- trigonal HfZr₂CN₂(101̄0) surface [P3̄m1, no. 164], slab thickness = 8.4 Å: PBEsol E_vac − EF 3.66 eV